DFT results

crystal & space group & functional & net magnetic moment μ [μB/atom] \\
\hline
rhombohedral Co9Ni & R-3m & r2SCAN meta-GGA & 1.7 \\
monoclinic NaLi2Fe3O6 & C2/m & r2SCAN meta-GGA & 0.0 \\
tetragonal K4MgAs2 & P-4m2 & DFT (PBE) & 0.0 \\
trigonal ZrCu2P2 & P-3m1 & r2SCAN meta-GGA & 0.0 \\